Simulation summary

crystal; case; functional; remark; result
testibiopalladite (PdSbTe); r2SCAN-optimized geometry; DFT-HSE06; -; average Fermi velocity 6.38 ×10⁵ m/s
the gas-phase silylation IrH(CO)4 + Si2H6 → Ir(SiH3)(CO)4 + SiH4; -; transition-state theory with Eckart tunneling on PBE0-D3(BJ)//ωB97X-D3(BJ); not checked against measurements; "log10 k_HPL at 100 °C (k in cm³/molecule/s) -44.0; log10 k_HPL at 200 °C (k in cm³/molecule/s) -37.6; log10 k_HPL at 300 °C (k in cm³/molecule/s) -33.4; log10 k_HPL at 400 °C (k in cm³/molecule/s) -30.4"
ALD surface step MoO2Cl2* + Si* → MoO2Cl* + SiCl* on Mo(110) with 16.9 nm⁻² of preadsorbed Si; A = 1.12 nm²; optB88-vdW//rev-vdW-DF2; "this method puts whole depositions too far uphill; the surface itself rearranges; the layer rearranges into a higher form than its reference, and a lower one may exist; a ligand has nearly left the adsorbed molecule"; ΔE_rxn (species adsorbed separately) -0.86 eV
baddeleyite-type HfO2; C interstitial defect, charge -1, spin 1/2, about C1 symmetry, nucleus: Hf with 7 O at 2.11 to 2.31 Å and 1 C at 2.17 Å, 2.17 Å from the atom with the most spin; r2SCAN on HSE06 geometries; this charge is never the stable one; N↑ − N↓ in the atom's Voronoi cell 0.021 electrons
transition state of the gas-phase reaction Hf(CH3O)3Cp + HOSiH2OSiH2OH → Hf(OSiH2OSiH2OH)(CH3O)2Cp + CH3OH; "singlet path; second reactant: a molecular model of a pair of neighbouring silanols; surface modeled: silica"; ωB97X-D3(BJ); -; "modulus of the imaginary frequency ω‡ 634 1/cm; sum of Hirshfeld charges on the atoms of the first reactant 0.17 e"
interstitial carbon near the 4H-SiC(11-20)/SiO2 interface; a-SiO2, distance to interface 1 = 2.2 Å, q = +2: bonds to 1 O + 1 Si, q = -2: bonds to 1 O + 2 Si; DFT-HSE06; "one site in one model; one charge is only metastable; includes a wider rearrangement of the stack; not converged with the cell's size; this method missed its lab check"; "vertical (-2 → -1) level relative to the valence band maximum of 4H-SiC 3.44 eV; E_relax after vertical transition (-2 → -1) 0.84 eV; mass-weighted atomic displacement on charge capture or emission, ΔQ (-1/-2) 2.8 amu^½ Å"
Cl/Si(001)-(2×1) surface; "reaction BH3(g) + Cl* → BH2* + HCl(g) (exchange with a surface group; the two bonds swap partners) at a surface Si atom, simulation cell of area 2.36 nm²"; HSE06-D3(BJ)//r2SCAN+rVV10; not checked against measurements; "ΔE_ads of the pre-reaction complex (negative when bound) -0.23 eV; reaction energy after byproduct desorption, relative to the separated reactants 0.67 eV; E(adsorbed products before desorption) − E(separated reactants) 0.20 eV; volatile by-product desorption energy 0.47 eV"
amorphous-phase InGaZnO4; "O atom (bonded to 2 In, 1 Ga and 1 Zn; to 1 In, 1 Ga and 1 Zn without the defect; 2.72 Å from the defect) at interstitial H (charge -1; as H on metal; nearest metals Zn at 1.8 Å, In at 1.8 Å, In at 2.6 Å, In at 3.2 Å and Ga at 3.3 Å)"; HSE06 on r2SCAN geometries; "such values missed their lab check; a learned potential made the glass; usually not the lowest form at this charge; includes a lasting rearrangement of the glass; the sign means little, as η is near 1"; ¹⁷O quadrupole coupling constant (C_Q) 2.54 MHz
amorphous indium zinc oxide with an atomic In:Zn ratio of 2:1; "Zn atom (neighbours O at 1.90, 1.97, 1.99 and 2.02 Å; nearest metal Zn at 2.78 Å; 2.25 Å from the defect) at an O vacancy (charge +2; the missing O was bonded to 3 In and 1 Zn; nearest metals In at 2.1 Å, In at 2.2 Å, Zn at 2.3 Å, In at 2.7 Å and Zn at 3.2 Å)"; r2SCAN ΔSCF; "not checked against measurements; a learned potential made the glass; includes a lasting rearrangement of the glass; without the cell's charged background, about 0.2 eV higher per unit of positive charge"; Zn 2p chemical shift in binding energy, referenced to the average of all Zn sites in the defect-free film -0.20 eV
Si3Ge (P-4m2) with C on 12.5% of the Ge sites (1.5×10²¹ cm⁻³); ordered alloy, periodic array of neutral dopants, at the undoped r2SCAN lattice, no spin-orbit coupling; HSE06 on r2SCAN geometries; not checked against measurements; root-mean-square matrix element for electron scattering by dopants, multiplied by the cell volume, at wavevector transfer 1.14 Å⁻¹ and 0.20 eV from the band edge 11 eV Å³
gas-phase DEA pathway from Zr(OH)3 to the fragment anion OH⁻ and its neutral counterpart Zr(OH)2; -; ωB97M-V//ωB97X-D3(BJ); "not checked against measurements; a ground state's spin is unsure"; 0 K thermochemical threshold energy 4.04 eV
bare TiN(100) surface; "reaction [CH3O]* + Mo(NtBu)2(NMe2)2 → NMe2* + [CH3O]Mo(NtBu)2(NMe2) (Mo(NtBu)2(NMe2)2 = bis(tert-butylimido)bis(dimethylamido)molybdenum) at a full inhibitor layer of trimethoxy(propyl)silane (bound by Si(nPr)(OMe)3 → SiC5H13O2* + CH3O*; 1.7 per nm²), 1.78 nm² supercell, gas pressure 10 Pa"; transition-state theory on optB88-vdW//r2SCAN+rVV10; "not checked against measurements; a higher saddle may lie on the way; an unconfirmed saddle; its electronic state is in doubt; with estimated vibrations"; "activation energy for reaction out of the adsorbed state from the Arrhenius equation at 250 °C 1.81 eV; log10(k/s⁻¹) from the adsorbed state at 250 °C -8.9"